DFT results

With MGGAC, we obtain for rhombohedral Mo4Ta [R-3m] a D(E) averaged from about 0.2 eV below to about 0.2 eV above EF of 0.469 states/eV per atom.

With PBEsol, we obtain for orthorhombic CdCoRhSc [Imm2] (remark: doubtful) a spin polarisation of the electronic states near the Fermi level of -28.39 %.